Simulation summary

ThTiB4 [Cmmm, #65], C_B (site 2 of 3), 12.5% C doping
functional: LDA
DOS near E_F (about ±0.4 eV): 0.272 states/eV per atom

α-zirconium monosilicide, Vac_Si^0, 32-site supercell, μ_Zr at the Zr-rich limit
functional: LDA
remark: doubtful: it includes the strain energy of another functional's geometry
ΔE_f: 1.27 eV